Formula & System & Method & Remark & BE relative to a free NH radical (positive = bound), charge state 0 initial and final [eV] \\
\hline
regular As-As bond with added NH near the interface of Al2O3 on As-terminated GaAs(001) & 1.0 Å into the GaAs from interface 1, the upper As-terminated (001) face of GaAs against Al2O3 & HISS & one site in one model; a lower structure may be missing; the passivant doesn't stay bonded at the defect; the defect moves or rebonds away from this site; not checked against measurements & 3.33 \\